Simulation summary

We ran HSE on orthorhombic Pd3Cu3V2 (C222) (remark: not the ground state; doubtful: the cell and its end members may not have kept one structure) and found that its mixing enthalpy with respect to I4/mmm VPd3 and I4/mmm VCu3 is -198.6 meV/atom.